According to r2SCAN meta-GGA, the Si_DB–F complex (Si back-bonded to Ge, O and Si) close to the interface of the HfO2/SiO2 bilayer with Si0.5Ge0.5(001) fully strained to Si (0.6 Å into the Si0.5Ge0.5 from interface 1, the upper (001) face of Si0.5Ge0.5 against SiO2) (remark: one site in one model; the site was built around H, so may be tight; a lower structure may be missing; not checked against measurements) has a binding energy (positive if bound) relative to interstitial F 6.6 Å into the Si0.5Ge0.5 (Fermi level at the VBM of Si0.5Ge0.5) of 3.25 eV, a binding energy (positive if bound) relative to interstitial F 6.6 Å into the Si0.5Ge0.5 (Fermi level at mid-gap of Si0.5Ge0.5) of 3.27 eV and a binding energy (positive if bound) relative to interstitial F 6.6 Å into the Si0.5Ge0.5 (Fermi level at the CBM of Si0.5Ge0.5) of 3.06 eV.